Calculated properties

the mean of r²SCAN and BEEF-vdW predicts that O2 on Ru(0001), with oxygen at 3/4 ML has a O2 dissociation barrier of 0.34 eV, a O2 dissociative adsorption energy of -2.93 eV and a work function before O2 arrives of 6.53 eV.

HSE06 (VASP) gives O₂ on the oxygen-precovered (110) surface of tungsten (3/4 monolayer O) a O2 dissociation barrier of 0.14 eV, a O2 dissociative adsorption energy of -7.18 eV and a work function before O2 arrives of 6.03 eV.

r²SCAN (our DFT code) gives O2 on Os(0001) at -2.1% strain, with oxygen at 3/4 ML a O2 dissociation barrier of 0.91 eV, a O2 dissociative adsorption energy of -2.30 eV and a work function before O2 arrives of 6.08 eV.